Simulation summary

| compound | symmetry | case | theory | result |
|---|---|---|---|---|
| ZnGa₂GeN₄ | I4̄2m | - | DFT (r2SCAN) | hydrostatic charge constant (d_h) 0.0 pC/N; maximum shear piezoelectric coefficient 2.4 pC/N; maximum thickness-shear electromechanical coupling coefficient k² 1.0 % |
| Y₂Ir₅P₂ | R3̄m | - | DFT (r2SCAN) | magnetic moment 0.00 μB per atom |
| KMgBO₃ | P2₁3 | - | DFT (r2SCAN) | lattice thermal conductivity along the a axis at room temperature from the Boltzmann transport equation with r2SCAN 2.43 W/(m K); b-axis lattice thermal conductivity at room temperature from the Boltzmann transport equation with r2SCAN 2.43 W/(m K); c-axis κ_lat at room temperature from first-principles Boltzmann transport (r²SCAN) 2.43 W/(m K); κ-weighted median phonon MFP (r2SCAN, BTE, 300 K) 14.5 nm; isotopically pure average lattice thermal conductivity at room temperature (r2SCAN, BTE) 2.45 W/(m K); 4ph scattering rate Γ_4ph normalised by the total rate for heat-carrying modes at room temperature (BTE with r2SCAN force constants) 11.5 % |
| ErNiAl4 | Cmcm | (150) surface, no spin | DFT (r2SCAN) | work function φ 4.18 eV |